Substitutional magnesium (Mg_Pt) in fcc Pt was studied in RPBE (remark: the same calculation in PBEsol missed its lab check), where its principal value of the isotropic elastic dipole tensor, P (positive = expansive) equals -0.3 eV.